| Compound | Case | Method | Remark | Result |
|---|---|---|---|---|
| amorphous MoO3 with 4.1 OH per nm² (a model of molybdenum's native oxide), carrying the product of O-H* + Ru(acac)3 → O-Ru(acac)2* + Hacac | H2 adsorbed, 1.46 nm² cell | r²SCAN+rVV10 | one patch of a glass that a learned potential made; the precursor's own reaction is doubtful | change in the cell's dipole moment on adsorption (positive if its positive end points outward) 0.00 e Å; zero-point correction to the adsorption energy 0.04 eV; harmonic entropy of adsorption (250 °C, 1 bar) -66 J/(mol K) |
| amorphous HfO2 with 6.7 OH per nm² | H2O adsorbed on a full inhibitor layer of benzotriazole (bound by benzotriazole + OH* → C6H4N3* + H2O; 4.2 per nm²), 1.19 nm² cell | r²SCAN+rVV10 | one patch of a glass that a learned potential made | change in the cell's dipole moment on adsorption (positive if its positive end points outward) 0.03 e Å; zero-point correction to the adsorption energy 0.10 eV; harmonic entropy of adsorption (250 °C, 1 bar) -155 J/(mol K) |
| TiN(111), with a full layer of O in the places of the next N, and H on one O in three, carrying the product of O-H* + WF6 → O-WF5* + HF | H2 adsorbed, 0.93 nm² cell | r²SCAN+rVV10 | - | change in the cell's dipole moment on adsorption (positive if its positive end points outward) 0.01 e Å; change in work function on adsorption -0.03 eV; zero-point correction to the adsorption energy 0.05 eV; harmonic entropy of adsorption (250 °C, 1 bar) -64 J/(mol K) |
| disordered RuO2 layer on Ru(0001), with 3.8 OH per nm² (a model of ruthenium's native oxide) | (cyclopentadienyl)trimethoxohafnium adsorbed, 1.57 nm² cell | r²SCAN+rVV10 | includes a change of the surface's moments; includes a rearrangement of the surface; one patch of a glass that a learned potential made | change in the cell's dipole moment on adsorption (positive if its positive end points outward) 0.60 e Å; change in work function on adsorption -0.68 eV; zero-point correction to the adsorption energy 0.11 eV; harmonic entropy of adsorption (250 °C, 1 bar) -292 J/(mol K) |
| Cu2O(100) with 5.6 bridging OH per nm² (a model of copper's native oxide), carrying the product of Ru(chd)(CO)3 → Ru(chd)(CO)2* + CO | H2 adsorbed, 1.43 nm² cell | r²SCAN+rVV10 | - | change in the cell's dipole moment on adsorption (positive if its positive end points outward) 0.03 e Å; zero-point correction to the adsorption energy 0.05 eV |
| amorphous WO3 slab with a surface OH density of 4.1 per nm², modeling the native oxide on tungsten | H2O adsorbed on a full inhibitor layer of butylphosphonic acid (bound by BuPO3H2 + OH* → PC4H10O3* + H2O; 1.4 per nm²), 1.46 nm² cell | r²SCAN+rVV10 | one patch of a glass that a learned potential made | change in the cell's dipole moment on adsorption (positive if its positive end points outward) -0.12 e Å; zero-point correction to the adsorption energy 0.10 eV; harmonic entropy of adsorption (250 °C, 1 bar) -152 J/(mol K) |
| θ-TaN(0001) surface with NH at full coverage in place of the next N layer | Mo(CO)6 adsorbed, 0.89 nm² cell | r²SCAN+rVV10 | - | change in the cell's dipole moment on adsorption (positive if its positive end points outward) -0.10 e Å; change in work function on adsorption 0.21 eV; zero-point correction to the adsorption energy 0.01 eV; harmonic entropy of adsorption (250 °C, 1 bar) -164 J/(mol K) |
| pristine Pt(111) | H2O adsorbed on a full inhibitor layer of butylphosphonic acid (bound by BuPO3H2 → PC4H10O3* + ½ H2; 4.8 per nm²), 1.67 nm² cell | r²SCAN+rVV10 | - | change in the cell's dipole moment on adsorption (positive if its positive end points outward) -0.03 e Å; change in work function on adsorption 0.03 eV; zero-point correction to the adsorption energy 0.09 eV; harmonic entropy of adsorption (250 °C, 1 bar) -139 J/(mol K) |
| bare W(110) | H2 adsorbed on a full inhibitor layer of 2,2,6,6-tetramethyl-3,5-heptanedione (enol) (bound by Hthd → C11H19O2* + ½ H2; 1.3 per nm²), 1.48 nm² cell | r²SCAN+rVV10 | - | change in the cell's dipole moment on adsorption (positive if its positive end points outward) 0.00 e Å; change in work function on adsorption 0.00 eV; zero-point correction to the adsorption energy 0.04 eV; harmonic entropy of adsorption (250 °C, 1 bar) -64 J/(mol K) |
| amorphous Si3N4 with 4.3 NH2 and 4.3 NH per nm², carrying the product of CoCp(CO)2 → Co(C5H5)(CO)* + CO | H2 adsorbed, 1.16 nm² cell | r²SCAN+rVV10 | one patch of a glass that a learned potential made; the precursor's own reaction is doubtful; the slab has a lower form | change in the cell's dipole moment on adsorption (positive if its positive end points outward) 0.01 e Å; zero-point correction to the adsorption energy 0.07 eV; harmonic entropy of adsorption (250 °C, 1 bar) -85 J/(mol K) |
| pristine Ru(10-10) | RuO4 adsorbed, 0.92 nm² cell | r²SCAN+rVV10 | a bond of the adsorbed molecule is much longer than in the gas; r2SCAN+rVV10's magnetism here may be an artefact | change in the cell's dipole moment on adsorption (positive if its positive end points outward) -0.31 e Å; change in work function on adsorption 0.59 eV; zero-point correction to the adsorption energy -0.03 eV; harmonic entropy of adsorption (250 °C, 1 bar) -188 J/(mol K) |
| pristine Cu(111) | (benzene)(1,3-cyclohexadiene)ruthenium adsorbed, 0.88 nm² cell | r²SCAN+rVV10 | - | change in the cell's dipole moment on adsorption (positive if its positive end points outward) 0.42 e Å; change in work function on adsorption -0.85 eV; zero-point correction to the adsorption energy -0.01 eV; harmonic entropy of adsorption (250 °C, 1 bar) -174 J/(mol K) |